Calculated properties

compound, symmetry, functional, volume [Å³ per atom]
tetragonal Cs3Ru2OCl10, I4/mmm, r²SCAN+rVV10, 28.9
tetragonal VRuIr2, P4/mmm, r²SCAN, 13.7